When NiCuIn4 (P4/mmm) is calculated with r²SCAN, the formation energy is -0.14 eV/atom.
We ran PET-OMat-S (machine-learned potential) on In4N3Sb (R3m, no. 160) and found that its formation energy is 0.13 eV/atom.
We ran r2SCAN+rVV10 on MnCo2 (Fd-3m, no. 227) and found that its formation energy is -0.12 eV/atom.
We ran HSE on SrCaAu2Ga2 (P-3m1, no. 164) and found that its formation energy is -0.66 eV/atom.
When IrTeBr (P3m1) is calculated with r2SCAN+D3(BJ), the formation energy is -0.41 eV/atom.
We ran MACE-MPA-0 (machine-learned potential) on K2TeO4 (I4/mmm, no. 139) and found that its formation energy is -1.52 eV/atom.
We ran SevenNet-0 (machine-learned potential) on Ta2Zr4C3 (P3m1, no. 156) and found that its formation energy is -0.64 eV/atom.
We ran HSE on LuAuO2 (R-3m, no. 166) and found that its formation energy is -2.33 eV/atom.
We ran HSE on Ba3MoO6 (R-3, no. 148) and found that its formation energy is -2.56 eV/atom.
We ran GGA-PBEsol on SbTlF6 (R-3, no. 148) and found that its formation energy is -2.25 eV/atom.
When ZrAl2Si (I4/mmm) is calculated with MS1, the formation energy is -0.43 eV/atom.
When PtCd2In (P4/mmm, no. 123) is calculated with LDA (remark: doubtful: it includes the strain energy of another functional's geometry), the formation energy is -0.15 eV/atom.
When MgScZnGa (Pmmm, no. 47) is calculated with PET-OMat-S (machine-learned potential), the formation energy is -0.37 eV/atom.
We ran r²SCAN on CuGa4AlTe8 (P-42m, no. 111) and found that its formation energy is -0.41 eV/atom.
When Cs3Br2I (P-3m1) is calculated with WC, the formation energy is -1.84 eV/atom.
We ran OFR2 on C4VMo7 (P3m1, no. 156) and found that its formation energy is -0.19 eV/atom.
We ran r2SCAN+SOC on NbPd (P4/nmm, no. 129) and found that its formation energy is -0.30 eV/atom.
When GaAl2BAs4 (Pmm2) is calculated with r2SCAN+rVV10, the formation energy is -0.31 eV/atom.
We ran r²SCAN on TiTa2Sb (Ama2, no. 40) and found that its formation energy is -0.24 eV/atom.
We ran vdW-DF-cx on Ti2Mo2C3 (I4/mmm) and found that its formation energy is -0.46 eV/atom.
When NaKCd2As2 (P4mm, no. 99) is calculated with PET-OMAD-S (machine-learned potential), the formation energy is -0.37 eV/atom.
We ran RPA@r2SCAN on RhPt2Sn2 (P-3m1, no. 164) and found that its formation energy is -0.37 eV/atom.
We ran r²SCAN on Hf3MnP4 (P3m1, no. 156) and found that its formation energy is -1.12 eV/atom.
We ran PET-OMat-S (machine-learned potential) on SrAuIn2Ge (I4mm) and found that its formation energy is -0.48 eV/atom.
When In3GaSb2As6 (P3m1, no. 156) is calculated with GGA-PBEsol, the formation energy is 0.02 eV/atom.
We ran HSE on Hg4RhNi (I4/mmm, no. 139) and found that its formation energy is -0.07 eV/atom.
When RbK2TlBr4 (P2/m) is calculated with HSE, the formation energy is -1.69 eV/atom.
When SrAgI5Br (P1) is calculated with rev-vdW-DF2 (remark: doubtful: it includes the strain energy of another functional's geometry), the formation energy is -0.98 eV/atom.
We ran vdW-DF-cx on La2Ir2Ni (Immm, no. 71) (remark: doubtful: it includes the strain energy of another functional's geometry) and found that its formation energy is -0.51 eV/atom.
We ran SevenNet-0 (machine-learned potential) on SrZn2As2 (P-3m1, no. 164) and found that its formation energy is -0.67 eV/atom.
When VRe (Pm-3m) is calculated with PET-OMAD-S (machine-learned potential), the formation energy is -0.36 eV/atom.
When Ge2Si (Imma, no. 74) is calculated with LAK (remark: doubtful: it includes the strain energy of another functional's geometry), the formation energy is 0.03 eV/atom.